C10H10Br2N2Pd (No. 12) | r2SCAN+rVV10 | density: 2.409 g/cm³ | mean distance to the nearest neighbour: 1.252 Å | lattice constant a: 7.352 Å | lattice constant b: 14.63 Å | lattice constant c: 5.446 Å | β of the conventional cell: 92.85 °
CaAg6Ge2 (P4/mmm) | LDA | density of states within about 0.2 eV of the Fermi level: 0.297 states/eV per atom